First-principles data

Task: estimate the r2SCAN ΔSCF result for a Zn atom (with a share of the trapped electrons; neighbours O at 2.08, 2.08, 2.08 and 2.30 Å; nearest metal Zn at 2.53 Å; 1.79 Å from the defect) at an O vacancy holding one H (charge -1; as H on metal; the missing O was bonded to 3 In and 1 Zn; nearest metals Zn at 1.5 Å, Zn at 1.7 Å, Zn at 1.8 Å, Zn at 2.4 Å and Zn at 3.2 Å) in amorphous InGaZnO4 (remark: not checked against measurements; a learned potential made the glass; metals trap two of the electrons, and in HSE06 such forms are almost never as stable as charge +1; includes a lasting rearrangement of the glass; without the cell's charged background, about 0.2 eV higher per unit of positive charge).
Answer: core-level Zn 2p binding-energy shift (relative to its element's mean in the defect-free film) -0.03 eV

Task: estimate the HSE06 result for Mn migration by the interstitial mechanism in zinc-blende SiGe (F-43m) (an ordered alloy, path: the lowest for long-range travel, charge +1) (remark: not checked against measurements).
Answer: migration barrier 0.53 eV, migration volume (positive if pressure raises the barrier) 5.7 Å³, slope of the migration barrier with tensile biaxial strain in the (001) plane (minimum over orientations) -43 meV/%, slope of the migration barrier with tensile biaxial strain in the (001) plane (maximum over orientations) -37 meV/%, slope of the migration barrier with tensile strain under uniaxial stress along [110] (minimum over orientations) -40 meV/% and slope of the migration barrier with tensile strain under uniaxial stress along [110] (maximum over orientations) 4 meV/%

Task: estimate the r2SCAN-D4//ωB97X-D3(BJ) result for the gas-phase dissociation Ga(CH2tBu)Cl2 → Ga(CH2tBu)Cl + Cl (remark: not checked against measurements).
Answer: bond dissociation energy at 0 K 4.31 eV

Task: estimate the PBEsol ΔSCF on r2SCAN geometries result for a complex of Al at a substitutional site and N at a substitutional site in germanium-I (at the measured lattice, charge -2, atom: N with 1 Al at 1.87 Å and 2 Ge at 1.91 to 1.92 Å, part of the defect) (remark: such values missed their lab check; one k-point can split like atoms by about 0.3 eV).
Answer: core-level N 1s binding-energy shift (relative to N on Ge's site at charge -1) -0.48 eV

Q: What does r2SCAN+rVV10 give for Al0.67Sc0.33N, layered hexagonal, buckling suppressed by constraint, Y dopant on 8.33% of cation sites (in-plane cell vectors of the wurtzite phase's (0001) plane scaled by -1% biaxial strain, one special quasi-random Al28Sc16Y4N48 cell)?
A: The effective coordination number of N is 3.4 and the mean bond length of N is 1.912 Å.

Q: What does PBEsol give for Ge on C's site in 4H-SiC (P63mc) (4H polytype, hexagonal (h) C site, neutral)?
A: The distance from Ge to Si (the 3 nearest Si) is 2.16 Å, the stretching force constant between Ge and Si (the 3 nearest Si) is 17.5 eV/Å², the distance from Ge to Si (the 4th nearest Si) is 2.19 Å and the stretching force constant between Ge and Si (the 4th nearest Si) is 15.7 eV/Å².

Task: estimate the rev-vdW-DF2 result for the reaction SiF* → F* + Si* on Si-terminated hexagonal MoSi2(10-11) (remark: not checked against measurements).
Answer: reaction energy (each species adsorbed separately) 0.10 eV

Task: estimate the ωB97M-V/C-PCM//B3LYP-D4 with no outer waters and a literature proton hydration energy result for the aqueous equilibrium [CoF2(H2O)4]⁺ ⇌ [CoF2(OH)(H2O)3] + H⁺ (remark: the same calculation in ωB97M-V/SMD missed its lab check; a closed shell was kept, though an open one is lower).
Answer: pKa at 25 °C -0.8

Q: What does rev-vdW-DF2 with HSE06 band edges give for Ce incorporated on the Pb sublattice in PZT 50/50 (R3m) (Wyckoff 3a site with 9 O neighbours, mean distance 2.77 Å, chemical potentials set to the elemental phases) (remark: not checked against measurements)?
A: The formation energy with Fermi level in mid gap is -5.26 eV and the most stable charge with Fermi level in mid gap is 1 e.

Q: What does r2SCAN on r2SCAN+rVV10 geometries give for a surface W atom (bonded to 10 W, and to O and C of the adsorbate; level with the adsorbate-free surface's top heavy atom; one of 3 alike) beside intact adsorbed tricarbonyl(2,3-dimethylbutadiene)ruthenium on bare (110)-oriented tungsten surface (adsorbed at a surface density of 0.88 × 10¹⁴ per cm²) (remark: at best metastable, as a reacted form is lower)?
A: The Bader charge of W (ground state) is 0.33 e, the Bader charge of W (with the core hole, counting its charge) is -0.24 e and the range of the initial-state W 4f7/2 shifts over the like atoms (highest less lowest) is 0.12 eV.

Q: What does r2SCAN + a Boltzmann size-effect model give for epsilon-InNi ((0001) single crystal, in-plane transport perpendicular to [11-20], fully diffuse surface scattering (p = 0)) (remark: not checked against measurements; its bulk resistivity comes from a calculation that missed its lab check)?
A: The square-wire resistivity at 295 K (5 nm wide) is 108 μΩ cm, the square-wire resistivity at 295 K (10 nm wide) is 67.0 μΩ cm and the square-wire resistivity at 295 K (20 nm wide) is 45.5 μΩ cm.

Task: estimate the r2SCAN result for polar orthorhombic (Pca21) Hf0.5Zr0.5O2 with Be on 3.12% of the cation sites and compensating vacancies on 1.56% of the O sites (stress-free, one quasi-random Zr16Hf15BeO63 cell).
Answer: mean static permittivity (at fixed strain) 23.3, static permittivity along the long axis a (at fixed strain) 19.9, static permittivity along b (at fixed strain) 25.1 and static permittivity along the polar axis c (at fixed strain) 24.9

Q: What does r2SCAN+rVV10 give for the reaction HfCp(NMe2)3 → Hf(C5H5)(NMe2)2* + NMe2* (dissociative adsorption) on pristine TiN(100) surface (surface supercell of 1.16 nm²) (remark: crowded by its periodic images; its electronic state is in doubt)?
A: The Bader charge of the reacting Ti atom at the transition state is 1.90 e, the Bader charge of the reacting Hf atom at the transition state is 2.23 e and the Bader charge of the reacting N atom at the transition state is -1.20 e.

Q: What does transition-state theory on HSE06-D3(BJ)//r2SCAN+rVV10 give for the reaction [C6H5N]H* + MoCl5 → [C6H5N]MoCl4* + HCl at a full inhibitor layer of aniline (bound by aniline + OH* → C6H6N* + H2O; 3.6 per nm²) on wurtzite CoO(0001) with 5.7 bridging OH per nm² (a model of native cobalt oxide) (1.40 nm² surface unit cell, gas-phase pressure of 10 Pa) (remark: not checked against measurements; from a constrained structure, not a true saddle; its electronic state is in doubt; the adsorbed precursor is ionized, so this holds only at about one per cell; the separated products may be too high; with estimated vibrations)?
A: The log10 of the net rate per site in s⁻¹, ignoring competing reactions (250 °C) is -1.5, the log10 of the net rate per site in s⁻¹, ignoring competing reactions (400 °C) is 1.9 and the log10 of the net rate per site in s⁻¹, ignoring competing reactions (550 °C) is 2.8.

Q: What does r2SCAN give for (101) cleavage of diplatinum silicide (I4/mmm) (cut between atomic planes 1.64 Å apart, with Pt outermost on both sides) (remark: not checked against measurements)?
A: The relaxed work of separation (both faces together, in the 1×1 cell) is 2.81 J/m², the rigid work of separation (both faces together, unrelaxed) is 3.29 J/m², the peak traction (in rigid separation) is 24.6 GPa, the opening at the peak traction is 0.45 Å and the rigid work of separation per broken bond is 0.58 eV.

Task: estimate the r2SCAN result for an O atom (bonded to 4 In at 2.12 to 2.26 Å) in amorphous In-Ga-Zn oxide (In:Ga:Zn = 2:2:1) (defect-free, quenched sample 2) (remark: such values missed their lab check; a learned potential made the glass).
Answer: quadrupole coupling C_Q of ¹⁷O -3.02 MHz and field-gradient asymmetry η 0.57

Task: estimate the PBEsol on rescaled r2SCAN geometries result for a suspended 0.82 nm diameter [001]-oriented nanowire of titanium monosilicide (Pnma) (longitudinal transport at 300 K, one 18-atom Ti9Si9 unit per period) (remark: not checked against measurements; very sensitive to the Fermi level).
Answer: ballistic conductance 1.75 G₀, ballistic conductance per cross-sectional area 0.257 ×10¹⁵ S/m², ratio to the bulk's ballistic conductance per area 1.05, ratio to the bulk's conductivity (at the same constant relaxation time) 0.477 and share of the ballistic conductance in the majority spin channel 40 %

Q: What does ωB97M-V//ωB97X-D3(BJ) give for the unimolecular decomposition SnHI⁻ → I + SnH⁻ in vacuum (remark: not checked against measurements)?
A: The dissociation energy at 0 K is 3.10 eV.

Task: estimate the r2SCAN on HSE06 geometries result for a complex of N incorporated on the O sublattice and an interstitial H atom in α-aluminum oxide (charge +1, spin 1/2, about C1 symmetry, nucleus: Al with 5 O at 1.82 to 2.01 Å and 1 N at 2.18 Å, 2.18 Å from the atom with the most spin).
Answer: quadrupole coupling eQVzz/h of ²⁷Al 4.40 MHz and net spin on the atom (in its Voronoi cell) 0.004 electrons

Task: estimate the ωB97X-D3(BJ) result for gaseous TaO2⁻ (singlet, anion of: tantalum dioxide).
Answer: Hirshfeld charge on the Ta atom 0.04 e and Hirshfeld charge on each O atom -0.52 e

Task: estimate the transition-state theory on r2SCAN+rVV10 result for thiophene adsorbed on a-HfO2 with a surface OH coverage of 6.7 per nm² (supercell area of 1.19 nm²) (remark: not checked against measurements; one patch of a glass that a learned potential made).
Answer: Arrhenius activation energy of molecular desorption (250 °C) 0.67 eV, log10 of the prefactor of molecular desorption in s⁻¹ (250 °C) 15.9, log10 of the rate constant of molecular desorption in s⁻¹ (150 °C) 7.9, log10 of the rate constant of molecular desorption in s⁻¹ (250 °C) 9.4, log10 of the rate constant of molecular desorption in s⁻¹ (350 °C) 10.4 and log10 of the rate constant of molecular desorption in s⁻¹ (450 °C) 11.2

Task: estimate the r2SCAN result for interstitial O in a stack of monoclinic HfO2(010) between Mo(110) electrodes with 5.6 more O per nm² (within the electrode, d = 3.3 Å from interface 1, 9.4×10¹³ cm^-2) (remark: one site in one model; not checked against measurements).
Answer: formation energy at the electrode's Fermi level (against O2 molecules) -0.85 eV

Task: estimate the harmonic transition-state theory on RPBE//rev-vdW-DF2 result for Al(N(CH3)2)2 → Al(N(CH3)2) + N(CH3)2 (all species adsorbed, IrAl(110), Al/Ir termination).
Answer: log10 of the forward rate constant in s⁻¹ (200 °C) 5.7, log10 of the forward rate constant in s⁻¹ (300 °C) 7.2, log10 of the forward rate constant in s⁻¹ (400 °C) 8.2 and log10 of the backward rate constant in s⁻¹ (300 °C, per site at unit coverages) 8.4

Task: estimate the ωB97X-D3(BJ) result for the transition state of the gas-phase protolysis Ni(tmeda)Cl2 + HI → Ni(tmeda)ClI + HCl (triplet path; tmeda: tetramethylethylenediamine).
Answer: magnitude of the imaginary frequency 283 cm-1, total Hirshfeld charge on the first reactant's atoms 0.09 e and net spin population on the first reactant's atoms 1.93

Q: What does PBEsol give for N at the coincidence interface of W(001) with TiN(001) (one solute atom per 0.80 nm², matched at 8:9 surface cells, rotated by 45°, TiN strained by -0.2% and -0.2%) (remark: not checked against measurements; an idealized interface, with no sites tried inside the TiN)?
A: The segregation energy from an interstitial site in bulk W (negative if bound) (most stable site) is -3.27 eV.

Q: What does r2SCAN + T-matrix and Boltzmann transport give for Hf incorporated on the Sn sublattice in rutile stannic oxide (P42/mnm) (isotropic average, with 1e20 neutral defects per cm³) (remark: this method missed its lab check)?
A: The lattice thermal conductivity at 200 K is 59.2 W/(m K), the lattice thermal conductivity at 400 K is 28.4 W/(m K) and the lattice thermal conductivity at 600 K is 18.7 W/(m K).

Task: estimate the r2SCAN result for the H interstitial at the a-SiO2/a-InGaZnO4 interface, structural model 2 (site in a-SiO2 at 2.0 Å from interface no. 2, bound to 1 O in the +1 state and to 1 Ga plus 1 In in the -1 state) (remark: one site in one model; shallow levels aren't counted).
Answer: stable charge across the gap of amorphous InGaZnO4 1 e

Task: estimate the PBE0-D3(BJ)//ωB97X-D3(BJ) result for the reaction (CF3)2CHOH(g) + e⁻ → CF3CH(CF2)OH⁻(g) + F(g) (parent molecule: hexafluoroisopropanol) (remark: not checked against measurements).
Answer: thermochemical threshold energy at 0 K 3.74 eV

Task: estimate the r2SCAN + harmonic transition-state theory result for interstitial O diffusion in osmium (P63/mmc) (H2O/H2 atmosphere with 1 bar of each gas, along the fastest direction [001], extrapolated from the dilute regime assuming no compound forms) (remark: this method missed its lab check on diffusivities; reaching this path from the most stable site may cost more).
Answer: log10 of the permeability in atoms/(m s) (100 °C) -66.9, log10 of the permeability in atoms/(m s) (400 °C) -28.1 and log10 of the permeability in atoms/(m s) (800 °C) -10.0

Q: What does rev-vdW-DF2 give for Mo3Si(110) slab with Si termination and an adsorbed layer of Si atoms (A = 1.35 nm²) (remark: not checked against measurements)?
A: The mean formation energy per adsorbate (0.7 per nm², against SiH4(g) and H2(g)) is -0.57 eV, the mean formation energy per adsorbate (3.0 per nm², against SiH4(g) and H2(g)) is -0.58 eV, the mean formation energy per adsorbate (5.9 per nm², against SiH4(g) and H2(g)) is -0.55 eV, the mean formation energy per adsorbate (8.9 per nm², against SiH4(g) and H2(g)) is -0.42 eV, the mean formation energy per adsorbate (11.8 per nm², against SiH4(g) and H2(g)) is -0.33 eV and the mean formation energy per adsorbate (14.8 per nm², against SiH4(g) and H2(g)) is -0.25 eV.

Task: estimate the r2SCAN+rVV10 result for an antipolar Pbca Hf0.5Zr0.5O2 (211) slab in vacuum (2 cation layers) (indices based on a 10.0 × 5.2 × 5.1 Å unit cell, layered Hf/Zr ordering, bare surfaces) (remark: not checked against measurements; it may have no barrier to the lower form; only metastable).
Answer: mean cation Bader charge in cation layer 1 (counted from the face with the higher vacuum level) 2.64 e and mean cation Bader charge in cation layer 2 (counted from the face with the higher vacuum level) 2.64 e

Task: estimate the one-shot HSE06 on r2SCAN+rVV10 orbitals and geometries result for a freestanding (011)-oriented nonpolar Pbcn ZrO2 thin film with a thickness of 12 cation layers (5.0 x 5.6 x 5.2 Å reference cell for hkl, uncovered surfaces) (remark: not checked against measurements).
Answer: energy of the crystal that it was cut from relative to the bulk monoclinic (P21/c) phase 108.6 meV per cation